Within ωB97X-D3(BJ), gaseous SiFClBr2⁻ (doublet, anion of: dibromochlorofluorosilane) is found to have a zero-point energy of 0.164 eV, a smallest harmonic wavenumber of 72 1/cm and a highest vibrational frequency in the harmonic approximation of 824 1/cm. Within transition-state theory with Eckart tunneling on r2SCAN-D4//ωB97X-D3(BJ), the exchange reaction SiH3N(CH3)2(g) + AlCl3(g) → SiH2ClN(CH3)2(g) + AlHCl2(g) (remark: not checked against measurements; the pair may be trapped as a complex) is found to have a log10 of the high-pressure-limit rate constant (cm³ molecule⁻¹ s⁻¹) at 100 °C of -17.3, a log10 of the high-pressure-limit rate constant (cm³ molecule⁻¹ s⁻¹) at 200 °C of -16.9, a log10 of the high-pressure-limit rate constant (cm³ molecule⁻¹ s⁻¹) at 300 °C of -16.6 and a log10 of the high-pressure-limit rate constant (cm³ molecule⁻¹ s⁻¹) at 400 °C of -16.4.